First-principles data

WC gives Au2O3 (Fdd2) (remark: doubtful: it includes the strain energy of another functional's geometry) an enthalpy of formation of -0.08 eV atom⁻¹. In experiments on Au2O3 (Fdd2), the formation enthalpy is -12.98 kJ/mol, or -0.02691 eV/atom (298 K).